melt-quenched amorphous InGaZnO4 (quench rate 3 K/ps), O atom (bonded to 3 In and 1 Zn; 3.45 Å from the defect) at interstitial H (charge +1; as a hydroxyl; nearest metals Zn at 2.4 Å, Zn at 2.5 Å, In at 2.6 Å, Ga at 2.9 Å and In at 3.0 Å) | LAK on r²SCAN geometries (remark: such values missed their lab check; a learned potential made the glass; includes a lasting rearrangement of the glass) | electric quadrupole coupling constant C_Q of the O-17 nucleus: 3.02 MHz